Within RPBE ΔSCF on r2SCAN+rVV10 geometries, a surface Mo atom (bonded to H and 10 Mo, and to Si of the adsorbate; 0.1 Å above the adsorbate-free surface's top heavy atom; one of 3 alike) beside the adsorbed product of the step SiH3* → SiH2* + H* (earlier: SiH4 dissociates at its bond to H) on bare Mo(110) (coverage 0.89 per nm²) (remark: its lab check passed, but had no case like this; the product may have lower forms) is found to have a core-level Mo 3d5/2 binding energy (from the Fermi level, calibrated to one measured line) of 227.70 eV and a core-level Mo 3d5/2 binding-energy shift (relative to the substrate's own line) of -0.19 eV.